First-principles data

1. TlNb13O33 (Pmmm): r2SCAN meta-GGA magnetic moment 0.0 μB per atom
2. La₃Si₆N₁₁ (P4bm, No. 100): HSE06 hybrid DFT magnetic moment 0.0 μB per atom
3. LaC₄ (C2/m, No. 12): r2SCAN+rVV10 magnetic moment 0.0 μB per atom
4. MgAlSbTe (Pmn2₁, No. 31): r2SCAN+rVV10 magnetic moment 0.0 μB per atom
5. Sr₃SbBr₃ (I4₁32, No. 214): r2SCAN meta-GGA magnetic moment 0.0 μB per atom
6. Rb₃Mg₂Cl₇ (I4/mmm, No. 139): r2SCAN+rVV10 magnetic moment 0.0 μB per atom
7. In₂S₃ (Cmc2₁, No. 36): r2SCAN+rVV10 magnetic moment 0.0 μB per atom
8. Ti18S19 (Cm): r2SCAN meta-GGA magnetic moment 0.0 μB per atom
9. AcInO3 (Pnma): HSE06 hybrid DFT magnetic moment 0.0 μB per atom
10. Ta3Re (Immm): r2SCAN meta-GGA magnetic moment 0.0 μB per atom
11. GaSe (C2/m, No. 12): vdW-DF-cx magnetic moment 0.0 μB per atom
12. YTh₂C₆ (C2/c, No. 15): r2SCAN meta-GGA magnetic moment 0.0 μB per atom